Calculated properties

PBEsol gives the (100) surface of Sr2CoTcO6 (space group I4/m) (8.2 Å film) (remark: not the ground state) a density of states within about 0.2 eV of the Fermi energy of 0.427 states/eV per atom, a spin polarisation of the electronic states near the Fermi level of -94.23 % and a max. atomic spin moment m$_{s}$ of 2.313 Bohr magnetons.
HSE06 predicts that Mg$_{4}$NbRh$_{5}$ (space group P4/mmm, tetragonal) (remark: doubtful: it includes the strain energy of another functional's geometry) has a ΔE$_{f}$ of -0.7 eV/atom.